Simulation summary

At the r2SCAN level, MgPb3S4 (space group No. 12) ((001)-plane biaxial strain: -1%) shows a computed minimum direct band gap of 1.671 eV.

According to DD-PBE0, monoclinic AlNbO4 ([010] axis strained by +1.5%, remaining dimensions unchanged) has a computed minimum direct band gap of 6.252 eV.

At the HSE06 level, Ge2Te5 (space group No. 12) (under +1.8% shear between [100] and [010]) shows a computed minimum direct band gap of 0.730 eV, an E_strained − E_unstrained of 0.086 meV/atom and a τ_shear of 0.235 GPa.

According to HSE06, Al7As3NP3 (space group No. 160) (using the Ga7NP3As3 cell parameters) has a computed minimum direct band gap of 0.878 eV.

According to HSE03, anatase O2Ti has a computed minimum direct band gap of 3.700 eV. As measured, it has a smallest direct gap of 3.5 eV (anatase).

According to B3PW91, Hf2Se6Sn (space group No. 12) (under +1.8% shear between [010] and [100]) has a computed minimum direct band gap of 1.779 eV.

According to HSE06, Cu4GeHg2S4Se4Si (space group No. 1) (4 GPa) has a computed minimum direct band gap of 1.219 eV.

At the PBEsol level, Na2NiO2 (space group Immm) (-0.5% biaxial strain in the (100) plane) shows a computed minimum direct band gap of 1.059 eV.

According to HSE06+D3(BJ), Hf3S3Se5Zr (space group No. 8) has a computed minimum direct band gap of 1.268 eV.

At the HSE06 level, Cd3S5SeZn3 (space group No. 1) shows a computed minimum direct band gap of 2.526 eV.

According to M11-L, BiCa2OSbSr2 (space group No. 107) has a computed minimum direct band gap of 1.621 eV.

According to HSE06, As3Cd2KMg2 (space group No. 166) has a computed minimum direct band gap of 0.515 eV.

According to HSE06, GeHfO4 (space group No. 12) has a computed minimum direct band gap of 5.698 eV and a median photon energy of the optical transitions of 11.52 eV.

At the evGW0@r²SCAN level, C4H4Br2 (space group No. 2) shows a computed minimum direct band gap of 5.811 eV.

At the LDA level, Al2As3In2P (space group No. 35) (+3% equibiaxial strain in (001), other strain components zero) shows a computed minimum direct band gap of 0.402 eV.

At the HSE06 level, stannite Cu2S4SiZn ((110)-plane biaxial strain: +0.8%) shows a computed minimum direct band gap of 2.521 eV, an E_strained − E_unstrained of 1.240 meV/atom and an average in-plane normal stress (+ tensile, − compressive) of 1.233 GPa. As measured, unstrained Cu2S4SiZn (wurtz-stannite, Pmn21) has a smallest direct gap of 3.32 eV (300 K).